Computed values

When Pd$_2$YSi$_2$ (I4/mmm) (gap: HSE06, wavelength: 248, period: 100, width: 30, height: 150) is calculated with PBEsol, with independent particles, the optical constant n of the film at a wavelength of 248 nm is 2.26 and the film k at 248 nm is 1.76.

When ThBaN$_2$ (P6$_3$/mmc) is calculated with r2SCAN meta-GGA, the bulk modulus K is 114 GPa.

When Ti$_2$ZrO (Cmmm) is calculated with r2SCAN, from the optical spectrum, the ω$_p$,intra is 3.64 eV.

When a (102)-oriented surface of Ga$_2$MgGeN$_4$ (I$\bar{4}$2m) is calculated with r2SCAN meta-GGA, the E$_{surf}$ is 2.0 J/m².

We ran r2SCAN meta-GGA on a (111)-oriented surface of beta-ZrSi and found that its work function φ is 4.1 eV.

We ran r2SCAN meta-GGA on IrCu3 (R-3m) and found that its transport spin polarization (negative if minority spins dominate) is 0.00 %, its minimum plasma energy ħω_p over all directions is 5.64 eV, its maximum plasma frequency over all directions is 7.05 eV, its bulk resistivity times mean free path, ρ$_{0λ}$ is 8.6 10⁻¹⁶ Ω m², its resistivity × electron MFP, best axis is 7.8 10⁻¹⁶ Ω m² and its (ρλ)_max (worst axis) is 10.6 10⁻¹⁶ Ω m².

When a (301)-oriented surface of σ-AlTa$_2$ (P4$_2$/mnm) is calculated with r2SCAN meta-GGA, the E$_{surf}$ is 2.7 J/m².

When ScSbO$_4$ (Cmmm) is calculated with r2SCAN+rVV10, the mean atomic volume is 12 Å^3/atom.

We ran Boltzmann equation in r2SCAN+U, with Li's mass set to 1 on LiNiSbO4 (Imma) (temperature: 300, grain: 20, mass of: Li, mass: 1.0) and found that its average frequency-normalised phonon broadening at 300 K from Boltzmann transport in r2SCAN+U with a modified mass for one element is 0.94 %, its relative coherence contribution to the lattice thermal conductivity at 300 K (BTE, r2SCAN+U, mass of one element modified) is 1.12 %, its proportion of heat-carrying phonon scattering caused by 4-phonon interactions at 300 K (Peierls-Boltzmann equation, r2SCAN with a Hubbard U correction, one element assigned a different mass) is 2.5 % and its phonon MFP at 50% κ$_L$ accumulation at 300 K from the r2SCAN+U BTE with the atomic mass of one element modified is 103.5 nm.

When IrPrSb (Pnma) is calculated with r2SCAN meta-GGA, the middle principal plasma frequency normalised by the highest is 0.62, the solar absorptance α$_s$ (flat surface) is 51 %, the T$_{vis}$ (daylight, 200 nm thick film) is 0.00 %, the Q$_{LSP}$ (−ε′/ε″) at 555 nm is 0.00, the optical reflectance for 555 nm light is 39 % and the reflectivity difference ΔR between polarisations at λ = 555 nm is 6 points.

We ran HSE06, on the structure from r2SCAN+U on V$_2$MnAg$_2$O$_7$ (P$\bar{4}$2$_1$m) and found that its high-frequency dielectric constant is 3.65.

We ran r2SCAN meta-GGA on CdCo2O4 (Fd-3m) and found that its lattice contribution to the thermal conductivity along a at 300 K (Boltzmann transport, r2SCAN functional) is 20.42 W/m-K, its κ$_{ph}$(300 K) parallel to b from the Peierls–Boltzmann equation at the r²SCAN level is 20.42 W/m-K, its lattice thermal conductivity along [001] at 300 K obtained by solving the BTE with r2SCAN force constants is 20.42 W/m-K, its mean free path above which phonons carry half of the heat at 300 K (Boltzmann transport, r²SCAN) is 60.8 nm, its κ$_L$ (avg., isotopically pure, 300 K, r2SCAN-BTE) is 20.82 W/m-K and its r2SCAN BTE 4ph share of heat-carrying phonon scattering at T = 300 K is 2.8 %.

When Bi$_2$MgCaBa (Cmc2$_1$) is calculated with r2SCAN+rVV10, the bulk modulus K is 34 GPa.

We ran r2SCAN+rVV10 on InScTe$_3$ (R3m) and found that its mean atomic volume is 33 Å^3/atom.

We ran DD-RSH-CAM with spin-orbit coupling on AlCdSbS (Cc) and found that its calculated lowest direct band-to-band transition energy minus band gap in DD-RSH-CAM is 0.14 eV.

We ran PBE0 on Zr$_3$GeO$_8$ (I$\bar{4}$2m) and found that its calculated minimum direct band gap is 6.74 eV, its density is 6.03 g cm⁻³ and its energy above the convex hull of competing phases is 5 meV per atom.

When NaGe$_3$P$_3$ (Pmc2$_1$) is calculated with HSE06 hybrid DFT, the calculated minimum direct band gap is 2.07 eV.

We ran r2SCAN meta-GGA on RbPO$_3$ (P2$_1$/c) and found that its net magnetic moment μ is 0.0 μB per atom.

We ran r2SCAN meta-GGA on a (0001)-oriented surface of palmierite-type Nb$_2$Ba$_3$O$_8$ and found that its E$_{surf}$ is 0.7 J/m².

In experiments on ZnAg2GeS4 (tetragonal, I-42m), the band gap is 2.5 eV. When ZnAg$_2$GeS$_4$ (Pc) is calculated with HSE06 hybrid DFT, the calculated energy gap is 2.3 eV.

We ran r2SCAN meta-GGA on Y$_2$B$_4$C (Pbam) and found that its mean atomic volume is 12 Å^3/atom.

When Dy6Ni2Sn (Immm) is calculated with r2SCAN meta-GGA, the density is 8.89 g cm⁻³ and the D(E$_F$) is 0.83 per eV per atom.

When Ga$_4$GeBi$_2$Te (I$\bar{4}$2m) is calculated with r2SCAN+rVV10, the mean free path above which phonons carry half of the heat at 300 K (Boltzmann transport, r²SCAN) is 174.8 nm and the r2SCAN BTE 4ph share of heat-carrying phonon scattering at T = 300 K is 13.1 %.

When the (103) surface of AgCuAl2Se4 (I-42m) is calculated with r2SCAN meta-GGA, the E$_{surf}$ is 0.4 J/m².